We ran PBEsol on Cd substituting for Ag in Na4Ag4SeSTe2 in I4mm (1 in 8) and found that its theoretical gap between the highest occupied and lowest unoccupied levels is 0.000 eV.

We ran PBE+D3(BJ) on the point defect P_Se (next to 3 Ga) in GaIn3Te2Se2 in P3m1 (1 in 8) and found that its theoretical gap between the highest occupied and lowest unoccupied levels is 0.000 eV.

We ran PBE on the point defect Nb_Mo (next to 6 Se) in Mo2SSe3 in P3m1 (25% Nb) and found that its theoretical gap between the highest occupied and lowest unoccupied levels is 0.000 eV.

We ran r2SCAN+D3(BJ) on Zn4Hg2Se5Te in P3m1 and found that its theoretical gap between the highest occupied and lowest unoccupied levels is 0.000 eV.